Formula & Space group & Theory & Remark & m$_{h}$* (harmonic average over directions) [m₀] \\
\hline
Pb$_{2}$SnSTe$_{2}$ & P-3m1 & SG4 & doubtful: the gap is so narrow that the bands may be inverted & 0.095 \\